r²SCAN run on BaTa3Zn5 (P-6m2, No. 187) (remark: the magnetic order is undecided) finished: largest atomic magnetic moment = 0.49 Bohr magnetons, spontaneous magnetization = 0.00 T, absolute spin polarisation at the Fermi level = 0.00 %, E(lowest non-FM order) − E(FM) = -1 meV per magnetic atom
r²SCAN+rVV10 run on Al2Te3 (C2/m, No. 12) finished: enthalpy of formation = -0.49 eV per atom; vs experiment: Al2Te3 (phase not stated): formation enthalpy -78 kcal/mol (298 K, combustion microbomb calorimetry)
r²SCAN run on Tb2InGe2 (P4/mbm, No. 127) finished: mass density = 8.43 g/cm3, Fermi-level density of states = 0.44 per eV per atom
r²SCAN+rVV10 run on ZnGaSnSb3 (P2221, No. 17) finished: volume = 30.2 Å³ per atom
PBEsol+DMFT at 600 K with U = 4.7 eV and J = 0.1 eV run on Nb3TcO10 (I4/mmm), u: 4.7, j: 0.1, double counting: following, bands: pbesol, kelvin: 600 finished: magnetic-ion PDOS normalized to the total DOS at the poorer DMFT gap edge (0 when the gap is absent or determined by a wide band) = 0.00 %
r²SCAN run on SrLa2ZnO5 (P4212) finished: enthalpy of formation = -3.03 eV per atom
r²SCAN run on CuCr4VOS7 (R3m, No. 160) finished: mass density = 3.84 g/cm3, formation energy ΔEcp relative to the most competing phases = 96 meV atom⁻¹, E_coh per atom = 4.38 eV per atom
r²SCAN+rVV10 run on Cd3SnP2S2 (I-42d) finished: calculated Eg = 1.05 eV
r²SCAN+U run on Mg5V3O8 (Cmcm, No. 63) finished: magnetic moment = 0.00 μB per atom
r²SCAN run on SrMn3HfN5 (P4/nmm) finished: magnetic moment = 0.01 μB per atom
r²SCAN run on NiMnTi2N4 (P2/c, No. 13) (remark: the magnetic order is undecided) finished: magnetic moment = 0.12 μB per atom
r²SCAN run on FeRuO4 (Pnc2, No. 30) finished: B0 = 209 GPa
r²SCAN+rVV10 run on SnTeSe (P21/m, No. 11), (101)-oriented surface finished: surface energy γ = 0.32 J/m^2
r²SCAN run on Fe3ScIr2O9 (P63/mcm, No. 193) finished: shear modulus of elasticity = 64 GPa, E-modulus = 175 GPa
r²SCAN run on Ag2PbCdO4 (C2/m, No. 12) finished: shear modulus of elasticity = 21 GPa, E-modulus = 59 GPa
r²SCAN+rVV10 run on LaGeO2(PO4) (P-421m, No. 113) finished: calculated minimum direct band gap = 4.76 eV
r²SCAN run on MnFeCo2Al3 (I4mm, No. 107) finished: volume = 11.8 Å³ per atom
r²SCAN run on Mn2Pd (Pmma, No. 51) finished: mass density = 8.13 g/cm3, formation energy ΔEcp relative to the most competing phases = 17 meV atom⁻¹, E_coh per atom = 3.87 eV per atom, Fermi-level density of states = 0.44 per eV per atom
r²SCAN+U+rVV10 run on CuSiO3 (Pbca, No. 61) finished: enthalpy of formation = -2.14 eV per atom
r²SCAN run on Sc2Mn3Co (Cmcm, No. 63) finished: enthalpy of formation = -0.16 eV per atom
PBEsol+DMFT at 600 K with a fixed double counting run on LaYFe2Rh2GeSi3 (P4mm), double counting: fixed, bands: pbesol, kelvin: 600 finished: magnetic-ion PDOS normalized to the total DOS at the poorer DMFT gap edge (0 when the gap is absent or determined by a wide band) = 0.00 %
r²SCAN run on CaNi4Si (Pmma, No. 51), treated as non-magnetic finished: volume = 13.3 Å³ per atom
r²SCAN+rVV10 run on Co2BPSe6 (P-1) finished: magnetic moment = 0.00 μB per atom
r²SCAN run on InMoN2 (P-31m, No. 162) finished: enthalpy of formation = -0.30 eV per atom